Calculated properties

| Formula | Symmetry | Theory | Film extinction coefficient at 193 nm | Real part of the film's complex refractive index at 193 nm |
|---|---|---|---|---|
| Ag-Au compound Ag6Au7 | No. 166 | r²SCAN, with independent particles | 1.11 | 1.26 |